## HoOs<sub>2</sub>Si<sub>2</sub> (I4/mmm, No. 139)
r2SCAN results
C11: 302 GPa
C12: 111 GPa
C13: 135 GPa
C33: 272 GPa
C44: 89.1 GPa
C66: 119 GPa